DFT results

crystal & space group & system & method & remark & smallest-magnitude principal component of the carbon-13 HFC tensor [MHz] & middle principal component of the carbon-13 HFC tensor (ordered by magnitude) [MHz] & ¹³C hyperfine principal value A_zz (largest in magnitude) [MHz] & core-polarization contribution to the ¹³C isotropic hyperfine coupling constant [MHz] \\
\hline
4H-SiC & P63mc & Ti-H pair (Ti_{Si}–H_{i}), 4H polytype, charge 0, spin 1/2, on the quasi-cubic site of Si, about Cs symmetry, nucleus: C with 3 Si at 1.84 Å and 1 Ti at 2.09 Å, 2.09 Å from the atom with the most spin & hybrid DFT (HSE06) & this charge is never the stable one & -4.67 & -10.8 & -13.2 & -1.11 \\
cubic C & Fd-3m & O-Sn pair (O_{C}–Sn_{C}), charge +1, spin 1/2, about Cs symmetry, nucleus: C with 4 C at 1.51 to 1.56 Å, 1.51 Å from the atom with the most spin & hybrid DFT (HSE06) & - & -18.8 & -19.5 & -21.4 & 2.94 \\